Calculations on Ca₃Sn₂S₇ in P6₃, hexagonal with r2SCAN+rVV10 yield an electric field gradient Vzz at Ca of 0.75 ×10²¹ V/m², an asymmetry parameter η of the Ca EFG tensor of 0.97, a magnitude of e²qQ/h at the Ca site of 0.736 MHz and a max. NQR freq. (Ca) of 0.142 MHz. With r²SCAN, we obtain for NdZn₂ in Imma, orthorhombic a Nd 5d PDOS per atom integrated over occupied states of 2.8, an occupied Nd 5d band center relative to the Fermi level of -1.74 eV, a Zn 3d PDOS per atom integrated over occupied states of 9.9 and an occupied Zn 3d band center relative to the Fermi level of -7.20 eV. Calculations on Ca₂NpMoO₆ in P2₁/c, monoclinic with r2SCAN+U yield a Np magnetic moment of 2.00 Bohr magnetons and a Mo magnetic moment of 1.67 Bohr magnetons. With r2SCAN + spin-orbit coupling, we obtain for MgCdTe₂ in Cm, monoclinic a r2SCAN gap with SOC of 1.85 eV. With r²SCAN, we obtain for the 193Ir Mössbauer parameters of Nb₅RhIr₄ in P4/mmm, tetragonal an average Mössbauer isomer shift (IS) referenced to iridium metal of 1.11 mm/s. With r²SCAN, we obtain for Ba₁₀Y₅Cu₁₅O₃₄ in P1̄, triclinic a first-neighbor distance r(Cu–O) of 1.80 Å, a first-neighbor distance r(Y–O) of 2.37 Å and a first-neighbor distance r(Ba–O) of 2.69 Å. With r²SCAN, we obtain for beta-Ti3Au in Pm-3n a Fermi-level density of states of 0.85 per eV per atom. Calculations on K₃NaZr₂O₆ in C2/m, monoclinic with HSE yield a calculated band gap of 5.89 eV. Calculations on Cs₂WSe₄ in Pnma, orthorhombic with r²SCAN yield a non-SOC r2SCAN band gap of 1.80 eV. Calculations on Rb2LiPuBr5 in Cmc21 with HSE yield a calculated band gap of 1.12 eV. Calculations on Mg₄NiIn in Immm, orthorhombic with r²SCAN yield a 44 component of the elastic stiffness tensor in Voigt notation of 35.2 GPa, a 55 component of the elastic stiffness tensor in Voigt notation of 15.8 GPa and a 66 component of the elastic stiffness tensor in Voigt notation of 11.8 GPa. Calculations on Ca(SH)I in P6₃mc, hexagonal with r2SCAN+rVV10 yield a calculated Eg^dir (with SOC) of 4.24 eV.